| Formula | Space group | Case | Method | Calculated bandgap energy [eV] | experiment |
|---|---|---|---|---|---|
| trigonal Bi3SeBr7 | P3m1 | - | HSE06 hybrid DFT | 2.9 | - |
| tetragonal Ir19Al16Si26 | I4/mmm | - | r2SCAN meta-GGA | 0.0 | - |
| Sr2HfSe4 | Pbca | - | HSE06 hybrid DFT | 1.9 | - |
| hexagonal CsLuO2 | P63/mmc | - | HSE06 hybrid DFT | 4.0 | - |
| Ca2Os3O8 | Cm | - | r²SCANh | 1.2 | - |
| Cd9In14GeS32 | C2/m | - | HSE06 hybrid DFT | 1.6 | - |
| orthorhombic Mg3HfTa6O20 | Cmmm | - | HSE06 hybrid DFT | 4.5 | - |
| orthorhombic ZnAl2SiN4 | Pmc21 | start: r²SCAN | GW (G0W0@r²SCAN) | 5.6 | - |
| rhombohedral V5Mn4Fe | R-3m | - | r2SCAN meta-GGA | 0.0 | - |
| monoclinic AlWO4F | C2/c | - | HSE06 hybrid DFT | 5.9 | - |
| hexagonal close-packed aluminum | - | - | r2SCAN meta-GGA | 0.0 | Al (Fm-3m): band gap 0 eV (a metal, no gap) |
| Lu3YO6 | R3 | - | HSE06 hybrid DFT | 6.0 | - |
| monoclinic KBa15NpW7O40 | Cm | start: r²SCAN | GW (G0W0@r²SCAN) | 3.8 | - |
| YAgTe2 | P-421m | - | HSE06 hybrid DFT | 1.4 | - |
| monoclinic Co8(IO3)(SO4)7F | Pm | - | r²SCAN+U | 3.4 | - |
| monoclinic Ag16Cd7Mn2Sn7Te24S6I2 | Cm | - | r²SCAN+rVV10 | 0.1 | - |
| Mg7MnScGa8Al7O32 | P1 | - | HSE06 hybrid DFT | 3.0 | - |
| monoclinic BaCu2ThS4 | C2/m | - | HSE06 hybrid DFT | 1.8 | - |
| trigonal Li2Ni4O5 | P-3m1 | - | r²SCAN+U+rVV10 | 3.7 | - |
| delafossite silver gallium oxide | R-3m | - | HSE06+D3 | 2.1 | band gap 2.38 eV (α, delafossite) |
| tetragonal NbRh4Sb | I4/mmm | - | r2SCAN meta-GGA | 0.0 | - |
| triclinic Cs6RbSiAs7S15 | P-1 | - | an optimally tuned hybrid with spin-orbit coupling | 3.0 | - |
| Ga2Th2O7 | Fd-3m | - | HSE06 hybrid DFT | 4.5 | - |
| Tl2CaO2 | R-3m | start: r²SCAN | GW (G0W0@r²SCAN) | 2.7 | - |